First-principles data

At the r²SCAN + dilute-defect thermodynamics level, an added Al atom in copper dialuminide (CuAl₂) [I4/mcm, No. 140] (on a Cu site, having kicked out the Cu atom) (remark: not checked against measurements) shows a low-T effective defect formation energy, E_f^eff, for the on-stoichiometry crystal of 1.58 eV.